Calculated properties

## monoclinic CoAgAs4 (space group P21/c, monoclinic), neutral V_Ag defect, 24-atom cell
DFT-PBE results
density of states within about 0.4 eV of the Fermi level: 0.385 states/eV per atom

## tetragonal Li5ScN2Te (space group P4/mmm, tetragonal)
optB88-vdW results
remark: doubtful
density of states within about 0.4 eV of the Fermi level: 0.069 states/eV per atom

## Heusler LiPd2Ge (space group Fm-3m, cubic)
DFT-r2SCAN results
density of states within about 0.4 eV of the Fermi level: 0.440 states/eV per atom

## tetragonal Fe2Co3Al (space group P4/mmm, tetragonal)
DFT-r2SCAN results
density of states within about 0.4 eV of the Fermi level: 0.260 states/eV per atom
spin polarisation near the Fermi level: 16.11 %
largest spin moment on one atom: 3.003 μB

## Au, Co_Au defect, 1 in 27
vdW-DF results
density of states within about 0.4 eV of the Fermi level: 0.422 states/eV per atom
spin polarisation near the Fermi level: -23.02 %
net spin moment of the cell: 2.012 μB
largest spin moment on one atom: 1.916 μB

## SnCuO2 (space group Pm), neutral Cu vacancy (site 2 of 3), 24-atom cell
WC results
remark: doubtful: the average over energy may be far from the value at the Fermi level itself, and can even change the other way
density of states within about 0.4 eV of the Fermi level: 0.414 states/eV per atom

## tetragonal Si3C (space group P-4m2, tetragonal), neutral O_i defect, 32-atom cell
DFT (LDA) results
density of states within about 0.4 eV of the Fermi level: 0.151 states/eV per atom

## monoclinic W3MoSi8 (space group P2/m, monoclinic), neutral V_Si defect (site 1 of 4), 24-atom cell
DFT-r2SCAN results
density of states within about 0.4 eV of the Fermi level: 0.349 states/eV per atom

## PbSi2Ge3 (space group Cm)
TPSS results
density of states within about 0.4 eV of the Fermi level: 0.092 states/eV per atom

## hexagonal TaMoSe4 (space group P-6m2, hexagonal), neutral V_Se defect (next to 3 Mo), 24-atom cell
DFT-PBE results
density of states within about 0.4 eV of the Fermi level: 0.491 states/eV per atom

## Sr2Pd4As2SbP (space group P4mm), neutral As-on-Pd antisite (next to 2 As and 2 P), 30-atom cell
LAK results
density of states within about 0.4 eV of the Fermi level: 0.386 states/eV per atom

## EuF2 (space group Fm-3m), O substituting for F, 1 in 16
DFT-PBEsol results
density of states within about 0.4 eV of the Fermi level: 0.396 states/eV per atom
spin polarisation near the Fermi level: 98.35 %
net spin moment of the cell: 55 μB
largest spin moment on one atom: 6.609 μB

## cubic InSn (space group Pm-3m, cubic), Zn_In defect, 1 in 16
revPBE+D3(BJ) results
remark: doubtful
density of states within about 0.4 eV of the Fermi level: 0.446 states/eV per atom

## TiH (space group Fm-3m), W substituting for Ti, 1 in 16
DFT (LDA) results
density of states within about 0.4 eV of the Fermi level: 0.847 states/eV per atom

## orthorhombic Ti2HfCN2 (space group Imm2, orthorhombic)
DFT-r2SCAN results
density of states within about 0.4 eV of the Fermi level: 0.338 states/eV per atom

## orthorhombic HfVO4 (space group Cmmm, orthorhombic)
WC results
remark: doubtful
density of states within about 0.4 eV of the Fermi level: 0.428 states/eV per atom
spin polarisation near the Fermi level: 99.00 %

## monoclinic VMo3Te2S6 (space group Pm, monoclinic)
r2SCAN+D3(BJ) results
density of states within about 0.4 eV of the Fermi level: 0.343 states/eV per atom
energy of mixing from VMo3Te8 and VMo3S8 in the Pm structure: -40.85 meV/atom

## tetragonal TaRe2 (space group I4/mmm, tetragonal)
vdW-DF results
remark: doubtful: the k-mesh, or the interpolation on it, may be too coarse
density of states within about 0.4 eV of the Fermi level: 0.649 states/eV per atom

## NbW3S4Se4 (space group P3m1), neutral W vacancy (site 3 of 3), 36-atom cell
GFN1-xTB (tight binding) results
density of states within about 0.4 eV of the Fermi level: 0.507 states/eV per atom

## hexagonal Mg5Hg3 (space group P63/mcm, hexagonal), Zn_Hg defect, 1 in 12
DFT-PBE results
remark: doubtful
density of states within about 0.4 eV of the Fermi level: 0.316 states/eV per atom

## trigonal MoReSn2S8 (space group P3m1, trigonal), neutral S_Sn defect (site 2 of 2), 36-atom cell
PBE+D3(BJ) results
density of states within about 0.4 eV of the Fermi level: 0.268 states/eV per atom

## rhombohedral TaVC2 (space group R-3m, rhombohedral), Ti_Ta defect, 1 in 7
DFT-PBE results
density of states within about 0.4 eV of the Fermi level: 0.416 states/eV per atom

## monoclinic HfTiSe2Te2 (space group Pm, monoclinic), Sb_Te defect (next to 1 Hf and 2 Ti), 1 in 8
DFT-r2SCAN results
density of states within about 0.4 eV of the Fermi level: 0.289 states/eV per atom

## tetragonal SrPd2As2 (space group I4/mmm, tetragonal), Sn_As defect, 1 in 10
DFT-PBEsol results
density of states within about 0.4 eV of the Fermi level: 0.431 states/eV per atom

## alpha-WB(110) slab (space group I41/amd, tetragonal), 6.6 Å film
DFT-r2SCAN results
density of states within about 0.4 eV of the Fermi level: 0.412 states/eV per atom

## orthorhombic Ir2NbVO8 (space group Pmmm, orthorhombic), F_O defect (next to 1 Ir and 2 Nb), 1 in 16
DFT-r2SCAN results
density of states within about 0.4 eV of the Fermi level: 0.368 states/eV per atom
spin polarisation near the Fermi level: 30.68 %
net spin moment of the cell: 0.872 μB
largest spin moment on one atom: 0.867 μB

## monoclinic PdNi7Ge4Si4 (space group Pm, monoclinic), neutral V_Ge defect (next to 6 Ni and 2 Si), 32-atom cell
DFT-r2SCAN results
density of states within about 0.4 eV of the Fermi level: 0.290 states/eV per atom

## CdSn5O6 (space group Pmm2), N substituting for O (site 2 of 4), 8.33% N
PBE+D3(BJ) results
density of states within about 0.4 eV of the Fermi level: 0.115 states/eV per atom

## rhombohedral Ni3Al4 (space group R-3m, rhombohedral), Au_Ni defect (next to 3 Al and 9 Ni), 8.33% Au
PW91 results
density of states within about 0.4 eV of the Fermi level: 0.583 states/eV per atom

## Ta2NbP3 (space group C2)
DFT-PBEsol results
density of states within about 0.4 eV of the Fermi level: 0.214 states/eV per atom

## monoclinic Ge3Si2C (space group Cm, monoclinic), neutral V_Si defect (next to 2 C), 36-atom cell
MS2 results
density of states within about 0.4 eV of the Fermi level: 0.188 states/eV per atom

## orthorhombic HfTiSi4 (space group F222, orthorhombic), Ta_Hf defect, 1 in 6
DFT-PBE results
density of states within about 0.4 eV of the Fermi level: 0.329 states/eV per atom